DFT results

| crystal | space group | system | functional | remark | result | measured |
|---|---|---|---|---|---|---|
| Mo(110) with half a monolayer of O adsorbed at three-fold hollows in a (2×1) pattern | - | surface Mo atom (bonded to 2 O and 10 Mo, and to N of the adsorbate; 1.1 Å below the adsorbate-free surface's top heavy atom) beside intact adsorbed benzotriazole, coverage 0.89 per nm² | RPBE ΔSCF on r2SCAN+rVV10 geometries | its lab check passed, but had no case like this | Mo 3d5/2 core-electron binding energy (CEBE) from E_F on a scale anchored to one measured line 228.36 eV; Mo 3d5/2 binding energy shift relative to the substrate peak 0.46 eV | - |
| hydroxylated alpha-Al2O3 (0001) carrying 15.3 × 10¹⁴ bridging OH/cm² | - | band of the bend of OH bonded to two Al (the 3rd highest in wavenumber of 4 such; 2 modes per cell) at the reacting site before the step O-H* + SiMe3Cl → O-SiMe3* + HCl, 1.4 nm² cell | DFT (PBEsol) | not checked against measurements; less sure, as it couples to atoms that were held; rough, from few k-points | I_IR per cell (in-plane, x + y) 310 km/mol | - |
| the reaction AlH2* → AlH* + H* on Al-terminated θ-CuAl2(001) | - | - | RPBE//rev-vdW-DF2 | this method puts whole depositions too far uphill | reaction energy relative to isolated adsorbed species, without coadsorbate interactions 0.12 eV | - |
| clean (-111) face of HfO2 in the monoclinic phase | - | C atom (in C3H9Si; bonded to 3 H and Si; one of 3 alike) of the adsorbed product of the step SiMe3(NMe2) → SiMe3* + NMe2*, coverage 0.76 per nm² | r2SCAN ΔSCF on r2SCAN+rVV10 geometries | not checked against measurements; the product may have lower forms | XPS chemical shift of C 1s with respect to C bonded to 3 H and one Si in gaseous (dimethylamino)trimethylsilane -0.22 eV; initial-state C 1s binding-energy shift vs. C bound to 3 H and Si in gas-phase (dimethylamino)trimethylsilane (DMATMS) 0.81 eV; screening part of the carbon 1s core-level shift measured from C with 3 H and one Si as bonded neighbours in SiMe3(NMe2) vapour -1.03 eV | - |
| clean CoSi2(111) with the surface stacking sequence Si/Co/Si | - | surface Co atom (bonded to 7 Si, and to Cl of the adsorbate; 0.5 Å below the adsorbate-free surface's top heavy atom; one of 2 alike) beside reacted SiCl4 (split into Cl2Si (on Co) and 2 × Cl (on Co and Si)), coverage 0.91 per nm² | r2SCAN ΔSCF on r2SCAN+rVV10 geometries | its lab check passed, but had no case like this; other products may be lower | Co 2p3/2 binding energy shift relative to the substrate peak -0.24 eV; Co 2p3/2 core-level shift excluding final-state screening, relative to the same line of the substrate -0.08 eV; final-state term of ΔE_B(Co 2p3/2) relative to the substrate peak -0.16 eV | - |
| α-diplatinum silicide | - | - | r2SCAN meta-GGA | - | unit cell dimension a 3.944 angstrom; lattice parameter c 5.959 angstrom | a = 3.933, c = 5.91 Å (α, ZrH2 type, at 34 at.% Si) |
| freestanding rutile-type TiO2 (P42/mnm) nanosheet with (101) faces and a thickness of 4 cation layers | - | bare | HSE06 on r2SCAN+rVV10 geometries | this method missed its lab check; the k-mesh can miss a band edge | bulk-referenced ionization potential (average of the two surfaces) 7.59 eV | - |
| amorphous SiO2 with 4.1 OH per nm² | - | reaction O-H* + B2H6 → O-BH2* + BH3* + H2 (with further changes of bonds), 1.45 nm² cell | rev-vdW-DF2//r2SCAN+rVV10 | not checked against measurements; one patch of a glass that a learned potential made; other bonds change too; the slab has a lower form | reaction energy with the products still adsorbed, referenced to the separated reactants -0.12 eV; overall reaction energy, separated reactants to separated products 0.05 eV; energy cost of desorbing the volatile by-product 0.17 eV | - |
| Ru | P63/mmc | adsorbed atomic O on the (0001) surface, unreconstructed, with the A step (close-packed, with a square microfacet), on the vicinal (01-19) surface with terraces 10.5 Å wide on average, between A and B steps in turn, one O per 8.1 Å of step, with O at the step, bonded to 1 Ru of the step's edge | DFT (PBEsol) | - | height h above the ideal (unrelaxed) step edge 1.43 angstrom; in-plane offset Δx from the unrelaxed step edge in the step-down direction 0.85 angstrom; shortest O-Ru interatomic distance 1.70 angstrom | - |
| Pca2₁ Hf0.5Zr0.5O2 with 6.25% Gd on cation sites, compensated by vacancies on 1.56% of O sites | - | (111) film at 0% biaxial strain, one quasi-random Hf15Zr15Gd2O63 cell | r2SCAN+rVV10 | not checked against measurements | tr(ε^S)/3 (static, relative) 23.1; static relative permittivity ε_r along the film normal at constant strain 22.9; mean optical dielectric constant 4.84; ε_a at fixed strain (static, long axis) 20.0; strain-clamped static dielectric constant ε_bb 24.4; ε_33^S (static, polar axis c) 25.0 | - |
| TaSi2 | P6222 | Pt on Si's site | r2SCAN meta-GGA | - | Pt Bader charge -1.39 e; magnetic moment on the Pt atom 0.0 μ_B; relaxation volume ΔV_rel 5.9 Å^3; shortest Pt-Si interatomic distance 2.51 angstrom; shortest Pt-Ta interatomic distance 2.70 angstrom | - |
| Pca2₁ Hf0.5Zr0.5O2 with 6.25% Ga on cation sites, compensated by vacancies on 1.56% of O sites | - | (001) film at +2% biaxial strain, one quasi-random Hf15Zr15Ga2O63 cell | r2SCAN meta-GGA | not checked against measurements | a-axis length 5.369 angstrom; b 5.139 angstrom; lattice constant c 5.021 angstrom | - |
| baddeleyite (zirconium(IV) oxide) | - | Zn in an interstitial position (Zn_i) | HSE06 hybrid DFT | - | Zn–O nearest-neighbour bond length for charge +2 1.92 angstrom; Zn–O nearest-neighbour bond length for charge 0 1.92 angstrom | - |
| gas-phase reaction SiI3N(C(CH3)(NCH(CH3)2))(CH(CH3)2) → SiI2N(C(CH3)(NCH(CH3)2))(CH(CH3)2) + I | - | - | r2SCAN-D4//PBE0-D3(BJ) | - | heat of reaction, ΔH, at 298 K 233.6 kJ mol⁻¹ | - |
| thermal Ir ALD process (precursor: (1,3-cyclohexadiene)(methylcyclopentadienyl)iridium(I), reactants: NH3 then H2, substrate: Ir(111)) | - | doses: 10 Pa for 2 s then 100 Pa for 10 s then 100 Pa for 10 s, with 5 s purges, chd: 1,3-cyclohexadiene | a mean-field microkinetic model on optB88-vdW//rev-vdW-DF2 (worse than guessing on published processes) | this model missed its lab check; the model has no sink for the precursor's carbon, so any that stays limits growth | ALD window lower temperature limit, 50–400 °C scan 400 °C | - |
| fluorite-type nickel disilicide | - | - | RPBE + Boltzmann transport with electron-phonon scattering | the same calculation in r2SCAN missed its lab check | resistivity due to electron-phonon scattering at 295 K 11.5 μΩ·cm; λ_mfp at 295 K, from ρλ/ρ_e-ph 10.9 nm | - |